Calculated properties

Formula & Space group & Case & Theory & Remark & Result \\
\hline
uncovered (0001) face of ruthenium & - & C atom (bonded to H and 2 C, and to 2 Ru of the surface; one of 2 alike) of intact adsorbed (2,4-dimethylpentadienyl)(ethylcyclopentadienyl)ruthenium, coverage 0.99 per nm² & r²SCAN ΔSCF on r²SCAN+rVV10 geometries & not checked against measurements; partly dissociated, with a bond stretched by over 18% & core-level C 1s binding-energy shift (relative to C bonded to H, 2 C and Ru in gaseous Ru(EtCp)(dmpd), a mean over 2 such atoms, after adding the adsorbate-free surface's work function) -0.12 eV; initial-state part of the C 1s shift (relative to C bonded to H, 2 C and Ru in gaseous Ru(EtCp)(dmpd), a mean over 2 such atoms, after adding the adsorbate-free surface's work function) 2.43 eV; final-state (screening) part of the C 1s shift (relative to C bonded to H, 2 C and Ru in gaseous Ru(EtCp)(dmpd), a mean over 2 such atoms, after adding the adsorbate-free surface's work function) -2.55 eV \\
hydroxylated monoclinic HfO2(001), with 7.6 bridging OH per nm², then modified (added HF: 0.9 per nm²) & - & recoil ejection of HfF from the surface, kick along the outward normal to the group HfF as a whole, which has 6 Hf-O bonds to the surface and whose Hf lies 1.90 Å below the highest atom, 1.06 nm² cell at 0 K & PBEsol on r²SCAN geometries & not checked against measurements & rigid separation energy of neutral HfF from the surface (no atoms relaxed) 20.34 eV \\
gaseous Hf(CH2SiMe3)Cl3 & - & name: trichloro(trimethylsilylmethyl)hafnium & G0W0@ωB97X-D3(BJ)//ωB97X-D3(BJ) & not checked against measurements & E$_{B}$ of occupied level 7 (numbered from the HOMO, degenerate levels grouped) 13.1 eV; E$_{B}$ of occupied level 8 (numbered from the HOMO, degenerate levels grouped) 13.7 eV; E$_{B}$ of occupied level 9 (numbered from the HOMO, degenerate levels grouped) 13.8 eV; E$_{B}$ of occupied level 10 (numbered from the HOMO, degenerate levels grouped) 14.0 eV; E$_{B}$ of occupied level 11 (numbered from the HOMO, degenerate levels grouped) 14.4 eV; E$_{B}$ of occupied level 12 (numbered from the HOMO, degenerate levels grouped) 14.8 eV \\
hafnon (HfSiO$_{4}$) & - & migration of the platinum interstitial, path: the lowest for long-range travel along one line, charge +2 & r2SCAN & not checked against measurements & lowest principal value of the migration dipole tensor, P$_{saddle}$ − ⟨P$_{ground}$⟩ with the ground state averaged over its orientations (positive when it dilates the lattice) -3.4 eV; intermediate principal component of the activation elastic dipole, saddle point minus orientation-averaged ground state (positive if it expands the crystal) 0.7 eV; largest principal value of the saddle-point elastic dipole tensor relative to the orientationally averaged ground-state dipole tensor (positive for lattice expansion) 3.0 eV \\
(OH + H)/AlN(10$\bar{1}$0) at full coverage (one OH atop each surface Al, one H atop each surface N) & - & band of the bend of NH bonded to three Al (the higher in wavenumber of 2 such; one mode per cell) at the reacting site before the step O-H* + HfCl4 → O-HfCl3* + HCl, 0.9 nm² cell & rev-vdW-DF2 & not checked against measurements & infrared intensity I$_{⊥}$ (per cell, field perpendicular to the surface plane) 0.0 km/mol \\
Zn$_{2}$SnO$_{4}$ & P4$_{1}$22 & tantalum dopant on a zinc site (TaZn), on the 4a site with 6 O neighbours at a mean 2.13 Å & DD-RSH-CAM & a lower state may be missing & 0–0 transition energy for hole capture starting from charge state +2 4.12 eV; relaxation energy for hole capture in charge state +2 1.05 eV; avg. phonon energy (h⁺ capture at q = +2) 75 meV; lower bound to the Huang-Rhys S factor for hole capture at a centre in charge state +2 14.1; classical activation barrier to radiationless hole capture at a centre of charge +2 2.24 eV; emission maximum assuming radiative hole capture by a center of charge +2 3.07 eV \\
copper (100) surface, bare before adsorption, with 1.0 × 10¹⁴ S atoms/cm² adsorbed & - & 1.01 nm² cell & r²SCAN+rVV10 & - & average Bader charge, before surface modification, on surface Cu atoms that receive 1 added S -0.02 e; mean Bader charge of surface Cu bonded to 1 added S, after modification 0.15 e; ⟨d(Cu–Cu)⟩ of the intact back bonds before modification for surface Cu bonded to 1 of the added S atoms 2.499 Å; d$_{bb}$(Cu–Cu), mean over intact back bonds, after modification, surface Cu bonded to 1 added S 2.540 Å \\
c-Si & - & interstitial silicon ($\mathrm{Si_{i}}$), net spin 1 μB at charge +1 and 0 μB at charge 0, in a metastable form at charge +1 & DD-r²SCAN & one charge is never the lowest (negative U); one vibration describes it poorly; such barriers missed their lab check, and real ones can be far lower & Marcus-theory energy barrier to electron capture, initial charge +1 0.08 eV; hole capture barrier from Marcus theory (initial charge state 0) 0.00 eV \\
InGaZnO$_{4}$ quenched into the amorphous state at 3 K ps⁻¹ & - & O atom (bonded to 2 In, 1 Ga and 1 Zn; 3.35 Å from the defect) at an O vacancy holding one H (charge -1; as H on metal; the missing O was bonded to 1 In, 1 Ga and 2 Zn; nearest metals Zn at 1.3 Å, Ga at 1.9 Å, Zn at 1.9 Å, In at 2.6 Å and Ga at 3.2 Å) & r2SCAN & such values missed their lab check; a learned potential made the glass; it may ionize in a larger cell; metals trap two of the electrons, and in HSE06 such forms are almost never as stable as charge +1 & C_Q(¹⁷O) 5.24 MHz; EFG asymmetry parameter η 0.59 \\
reaction TiCpCl3* → TiCpCl2* + Cl* on Al-terminated γ-TiAl(110) precovered with 17.5 Al per nm² & - & 1.37 nm² cell & RPBE//rev-vdW-DF2 & an adsorbed state may be short-lived & activation energy from the adsorbed reactant 0.12 eV \\
hydroxylated α-Al2O3(0001), with 15.3 bridging OH per nm² & - & band of the bend of OH bonded to two Al (mixed with the rock of CH3 bonded to Si; the lower in wavenumber of 2 such; 3 modes per cell) at the reacting site before the step O-SiMe3* + ZnEt2 → O-ZnEt* + SiMe3Et (earlier: SiMe3(NMe2) binds at O-H and loses NMe2 as HNMe2), 1.4 nm² cell & PBEsol & not checked against measurements; rough, from few k-points & absolute IR intensity A per cell (E ∥ surface, both directions summed) 520 km/mol \\
polar orthorhombic (Pca21) ZrO2 with La on 6.25% of the cation sites and Ta on 6.25% of the cation sites & - & clamped to the polar phase's (001) plane at 0% biaxial strain, in its own lowest orientation, one quasi-random Zr28La2Ta2O64 cell & PBEsol & not checked against measurements & film energy relative to the polar orthorhombic phase (Pca2_1) film 0.0 meV per formula unit \\